We ran r²SCAN+U on V3Cr3Li4O12 (P-1) and found that its width of the fully spin-polarized energy window below the VBM is 0.48 eV and its energy of the other spin channel's band edge above the conduction band minimum is 0.70 eV.